## monoclinic Co2 Ir1 Ni8 in C2/m
r2SCAN results
bulk modulus B<sub>0</sub>: 230 GPa

## LaTa3O9 in Pnma
r2SCAN results
bulk modulus B<sub>0</sub>: 189 GPa

## tetragonal Ba1 Ni4 Si4 in I4/m
r2SCAN results
bulk modulus B<sub>0</sub>: 117 GPa

## cubic Mn1 Ru1 Ta2 in Fm-3m
r2SCAN results
bulk modulus B<sub>0</sub>: 263 GPa

## SrV4O10 in P-1
r2SCAN+U results
bulk modulus B<sub>0</sub>: 100 GPa

## tetragonal Co2 Fe1 Ti3 in P4/mmm
r2SCAN results
bulk modulus B<sub>0</sub>: 149 GPa

## cubic Bi1 Pd4 Sb12 in Im-3
r2SCAN+rVV10 results
bulk modulus B<sub>0</sub>: 83 GPa

## AuZn15 in P-6m2
r2SCAN results
bulk modulus B<sub>0</sub>: 97 GPa

## monoclinic Cu1 Rh1 S2 in P2<sub>1</sub>/m
r2SCAN results
bulk modulus B<sub>0</sub>: 105 GPa

## GaHfTe in P4/nmm
r2SCAN results
bulk modulus B<sub>0</sub>: 92 GPa

## orthorhombic Au1 V15 in Pmmm
r2SCAN results
bulk modulus B<sub>0</sub>: 194 GPa

## tetragonal Au1 Hf1 Nb2 in P4mm
r2SCAN results
bulk modulus B<sub>0</sub>: 161 GPa

## orthorhombic Al1 Co1 Ru1 Si1 in Pmmm
r2SCAN results
bulk modulus B<sub>0</sub>: 236 GPa

## orthorhombic Al1 Au3 Cu4 in Immm
r2SCAN results
bulk modulus B<sub>0</sub>: 156 GPa

## rhombohedral Cl18 Lu1 Nb6 in R-3
r2SCAN+rVV10 results
bulk modulus B<sub>0</sub>: 24 GPa

## tetragonal Mg1 Pt2 Sb2 Zr1 in I-42d
r2SCAN results
bulk modulus B<sub>0</sub>: 122 GPa